DFT results

We ran PBEsol on tetragonal dichromium boride (+1% (001) biaxial strain) and found that its DOS within ~0.2 eV of EF is 0.903 states/eV per atom, its E_strain is 3.388 meV per atom and its average in-plane stress (tensile positive) is 5.557 GPa.

We ran LDA on In2CaF4 in I4/mmm and found that its me* is 0.32 mₑ.